DFT results

r²SCAN+rVV10 predicts that SOCl$_{2}$ on the bare (001) surface of TiSi$_{2}$ in the C54 structure (coverage 0.64 per nm², reacted: split into S (on Si and Ti), O (on Si and Ti) and 2 × Cl (on Ti), 1 S-O and 2 S-Cl bonds opened) (remark: the thin slab distorts; the surface is metastable, as it has a lower form) has a closest bonding distance of adsorbate S to surface Ti of 2.52 Å, a closest bonding distance of adsorbate Cl to surface Ti of 2.26 Å, a closest bonding distance of adsorbate S to surface Si of 2.22 Å, a closest bonding distance of adsorbate O to surface Ti of 1.88 Å and a closest bonding distance of adsorbate O to surface Si of 1.66 Å. transition-state theory on ωB97M-V//r²SCAN+rVV10 predicts that the reaction N-H* + MoO2Cl2 → N-MoO2Cl* + HCl (first ligand exchange) on AlN(10-10), with one NH2 on each top Al and one H on each top N (0.93 nm² cell) (remark: r2SCAN+rVV10 missed its lab check on barriers; a lower path may exist; the products lie above the transition state) has a log10(k/s⁻¹) from the adsorbed state at 100 °C of 3.1, a log10(k/s⁻¹) from the adsorbed state at 200 °C of 5.2, a log10(k/s⁻¹) from the adsorbed state at 300 °C of 6.6 and a log10(k/s⁻¹) from the adsorbed state at 400 °C of 7.6.